Calculated properties

Ir2SbAsTe2 (space group Pm) by r²SCAN → volume 22.0 Å³/atom